DFT results

## gas-phase reaction SiH₃OCH₃ + H₂ → SiH₄ + CH₃OH
ωB97M-V//ωB97X-D3(BJ) results
Eckart tunneling factor at the highest transition state (100 °C): 3.2
Eckart tunneling factor at the highest transition state (200 °C): 1.9
Eckart tunneling factor at the highest transition state (300 °C): 1.5
Eckart tunneling factor at the highest transition state (400 °C): 1.4

## 3C-GaP, Si-vacancy pair (Si_{Ga}–V_{Ga}), charge +1, spin 3/2, about Cs symmetry
DD-PBE0 on HSE06 geometries results
remark: such values missed their lab check; the ground state is unsure; not corrected for spin contamination; values under 150 MHz may be the supercell's
zero-field splitting D (spin-spin part only): 277 MHz
size of the zero-field splitting E (spin-spin part only): 8 MHz

## Ru at the coincidence interface of Ir(111) with TiN(001), one solute atom per 1.02 nm², matched at 16:11 surface cells, rotated by 4.3°, TiN strained by 3.6% and 0.3%
GGA-PBEsol results
remark: not checked against measurements; an idealized interface, with no sites tried inside the TiN
segregation energy from a substitutional site in bulk Ir (negative if bound) (most stable site): 0.00 eV

## silicon-rich hydrogenated amorphous silicon nitride (SiN:H) with 13% H (modelled as Si52N56H16), reaction Si-Si + H2 → Si-H + H-Si of one molecule with one Si-Si bond, at one 2.37 Å bond picked for a low product, with the attacked Si bonded to 3 N and 1 Si, and the leaving Si to 3 N and 1 Si at angles of 98°, 98° and 117° to the bond
PBE0-D3(BJ) on r²SCAN+rVV10 geometries results
remark: the glass is a bond-switching model
calculated gap of the cell at Γ (before the molecule comes): 3.99 eV
calculated gap of the cell at Γ (with the molecule beside it, before it reacts): 4.00 eV
calculated gap of the cell at Γ (in the product): 4.01 eV